Computed values

Compound; Symmetry; System; Theory; Result; experiment
WSSe; -; phosphorus-for-sulfur substitution (PS) in a sheet, 1 of 12 replaced; PBEsol; "a 3.208 Å; b-axis lattice constant 5.549 Å; thickness t measured between outermost atomic centres 3.378 Å; mean distance between the dopant and its 3 nearest neighbours 2.447 Å; per-atom area change ΔA/A0 0.007 %"; -
SnTiSSe3; Pm, No. 6; -; PBE+D3(BJ); "a 5.869 Å; b-axis lattice constant 3.581 Å; c lattice constant 6.537 Å; ρ 5.264 g/cm³; average nearest-neighbor distance 2.542 Å; conventional unit-cell parameter β 90.01 degrees"; -
NiCo2S4; Fd-3m; As substituting for S, 12.5% As; PBEsol; "a 9.234 Å; mean distance between the dopant and its 4 nearest neighbours 2.372 Å; relative change in mean atomic volume 1.204 %"; -
Mo2TeS3; Cm, No. 8; -; PBE+D3(BJ); "a 25.90 Å; b-axis lattice constant 3.231 Å; c lattice constant 5.560 Å; ρ 6.065 g/cm³; average nearest-neighbor distance 2.450 Å; conventional unit-cell parameter β 102.0 degrees"; -
hexagonal Y2O3; P-3m1, No. 164; nitrogen-for-oxygen substitution (NO) (6-fold site), 16.7% N doping; r2SCAN; "a 3.686 Å; c lattice constant 5.846 Å; mean distance between the dopant and its 6 nearest neighbours 2.582 Å; relative change in mean atomic volume 1.588 %"; -
3C-SiC; F-43m, No. 216; -; PBEsol; a 4.355 Å; a = 4.36 Å (β (cubic))
ZnMgO2; P-6m2, No. 187; -; r2SCAN; "a 3.472 Å; c lattice constant 4.276 Å"; -
ZnSiSb2; P3m1, No. 156; -; PBE; "a 4.318 Å; c lattice constant 7.093 Å"; -
4H-Ag; -; substitutional cadmium impurity (CdAg) (site 2 of 2), 1 of 36 replaced; PBEsol; "a 2.871 Å; c lattice constant 9.401 Å; mean distance between the dopant and its 12 nearest neighbours 2.884 Å; relative change in mean atomic volume 0.385 %"; -
Si4GeSn3; P2, No. 3; arsenic-for-tin substitution (AsSn) (next to 2 Si and 2 Sn), 1 of 12 replaced; PBE; "a 5.892 Å; b-axis lattice constant 5.933 Å; c lattice constant 5.923 Å; mean distance between the dopant and its 4 nearest neighbours 2.594 Å; relative change in mean atomic volume -1.310 %"; -
NaCl-type GdSb; -; lead-for-antimony substitution (PbSb), 1 of 16 replaced; PBEsol; "a 6.176 Å; mean distance between the dopant and its 6 nearest neighbours 3.112 Å; relative change in mean atomic volume 0.218 %"; -
Ti2LaKO6; P4/mmm, No. 123; calcium-for-potassium substitution (CaK), 1 of 4 replaced; r2SCAN; "a 3.905 Å; c lattice constant 7.829 Å; mean distance between the dopant and its 12 nearest neighbours 2.764 Å; relative change in mean atomic volume -0.183 %"; -
NbSiC2; P3m1, No. 156; arsenic-for-carbon substitution (AsC) (site 2 of 6), 1 of 18 replaced; PBEsol; "a 3.204 Å; c lattice constant 16.83 Å; mean distance between the dopant and its 4 nearest neighbours 2.457 Å; relative change in mean atomic volume 2.659 %"; -
Al3As2Sb; Cm, No. 8; selenium-for-antimony substitution (SeSb), 1 of 5 replaced; PBEsol; "a 7.098 Å; b-axis lattice constant 12.34 Å; c lattice constant 4.110 Å; mean distance between the dopant and its 4 nearest neighbours 2.572 Å; relative change in mean atomic volume -1.659 %"; -
SnSrO3; R-3, No. 148; vanadium-for-tin substitution, 1 of 6 replaced; r2SCAN; "a 5.580 Å; c lattice constant 16.13 Å; mean distance between the dopant and its 6 nearest neighbours 1.984 Å; relative change in mean atomic volume -2.026 %"; -
ZnSiN2; R3m, No. 160; -; PBE+D3(BJ); "a 3.059 Å; c lattice constant 15.56 Å"; -